Simulation summary

complexation reaction [Ce(H2O)8]³⁺ + C7H4O3²⁻ = [Ce(C7H4O3)(H2O)6]⁺ + 2 H2O in water, ligand, in any protonation state: salicylate; r2SCAN-D4/SMD//B3LYP-D4 with 12 explicit outer waters (remark: the same calculation in ωB97M-V/SMD missed its lab check; the method's mean absolute error on like measurements is 2.9 log units; Ce's f orbital was held fixed, which can move it by several kJ/mol); log10 of the binding constant at 25 °C: 11.1
[Ir(H2O)6]^3+ + CH2N5^- <=> [Ir(CH3N5)(OH)(H2O)4]^2+ + H2O (aqueous), ligand, in any protonation state: 5-aminotetrazolate; PBE0-D3(BJ)/SMD//B3LYP-D4 with no outer waters (remark: the same calculation in ωB97M-V/SMD missed its lab check; the method's mean absolute error on like measurements is 10.0 log units); log10 of the binding constant at 25 °C: 24.5
[Cu(C5H7O2)(H2O)4]⁺(aq) + C5H7O2⁻(aq) ⇌ [Cu(C5H7O2)2(H2O)2](aq) + 2 H2O, ligand, in any protonation state: acetylacetonate; ωB97M-V/C-PCM//B3LYP-D4 with no outer waters (remark: the same calculation in ωB97M-V/SMD missed its lab check); log10 of the binding constant at 25 °C: 16.7
Ba(H2O)9²⁺ + F⁻ = BaF(H2O)7⁺ + 2 H2O (aqueous); r2SCAN-D4/SMD//B3LYP-D4 with no outer waters (remark: the same calculation in ωB97M-V/SMD missed its lab check; the method's mean absolute error on like measurements is 10.1 log units); log10 of the binding constant at 25 °C: 9.1